Simulation summary

When Ag$_{2}$ZnGa$_{2}$S$_{5}$ (Cm) ((001) biaxial strain, ε = -1%) is calculated with WC, the hole mass (harmonic mean over directions) is 0.758 m_e.